[GGA-PBEsol] orthorhombic NiPd2Co in Pmmm, (110) slab, thickness t = 8.5 Å: work function Φ = 5.13 eV